Calculated properties

Calculations on ZrTi4N (C2/c) with r2SCAN yield a magnetic moment per atom of 0.00 μB/atom.